First-principles data

Q: What does hybrid DFT (HSE06) give for a Ge vacancy near the interface of GeO2 on Ge(001) (7.9 Å into the Ge from interface 1, at a site bonded to 4 Ge) (remark: one site in one model; this method missed its lab check)?
A: The Fermi contact coupling of 73Ge at the atom carrying the most spin, charge state -1 is -132.8 MHz.

Q: What does hybrid DFT (HSE06) give for O interstitial near the interface of SiO2 and Si0.5Ge0.5(001) strained to Si (1.7 Å into the Si0.5Ge0.5 from interface 1, bonded to 2 Si at charge 0, bonded to 3 Si at charge -2) (remark: one site in one model; its depth differs with its charge; this method missed its lab check)?
A: The Fermi contact coupling of 73Ge at the atom carrying the most spin, charge state -1 is -137.0 MHz.